According to PBEsol+D3(BJ), monoclinic Ga2PSb(010) (space group Cm, no. 8) (4.1-Å-thick slab) has an IP of 5.1 eV. At the HSE12s level, the point defect Se_I in a sheet of RhClI2 (substitution level 1/16) shows an IP of 6.7 eV. At the LDA level, hexagonal Cd3SSe2(10-10) (space group P6_3mc, no. 186) (11.0-Å-thick slab) shows an IP of 5.8 eV. At the r²SCAN level, monoclinic Mg2Si3O8(110) (space group C2/m, no. 12) (9.4-Å-thick slab) shows an IP of 7.6 eV. According to optB86b-vdW, monoclinic Be2ZnSe3(010) (space group Cc, no. 9) (11.3-Å-thick slab) has an IP of 5.9 eV. According to GAM, orthorhombic KGeNO(100) (space group Pca2_1, no. 29) (5.7-Å-thick slab) has an IP of 3.9 eV. According to WC, the (110) surface of Na3BrI2 (space group I4/mmm) (6.3 Å film) has an IP of 6.3 eV. At the r²SCAN level, tetragonal CdZn4S3Se2(100) (space group I-4m2, no. 119) (3.9-Å-thick slab) shows an IP of 5.7 eV. According to HSE06, cubic Rb3Bi(110) (space group Fm-3m, no. 225) (6.3-Å-thick slab) has an IP of 2.2 eV. According to r2SCAN+rVV10, the (100) surface of NaCoF3 (space group Pnma) (11.2 Å film) (remark: not the ground state) has an IP of 5.3 eV. At the LDA level, zinc blende beryllium oxide(110) (5.4-Å-thick slab) shows an IP of 7.5 eV. According to r²SCAN, the (001) facet of tetragonal PaCl4 (protactinium tetrachloride) (space group I4_1/amd, no. 141) (13.1-Å-thick slab) has an IP of 5.1 eV. At the r2SCAN+SOC level, monoclinic Ga6PAs5(100) (space group C2, no. 5) (17.9-Å-thick slab) shows an IP of 5.2 eV. At the HISS level, monoclinic CaBiO3(010) (space group P2_1/c, no. 14) (6.0-Å-thick slab) shows an IP of 6.6 eV. According to PBEsol, stannite Cu2HgSiTe4(100) (space group I-42m, no. 121) (15.2-Å-thick slab) has an IP of 4.8 eV. According to HSE06, the (100) facet of orthorhombic CaO2 (calcium peroxide) (space group Pna2_1, no. 33) (14.0-Å-thick slab) has an IP of 5.0 eV.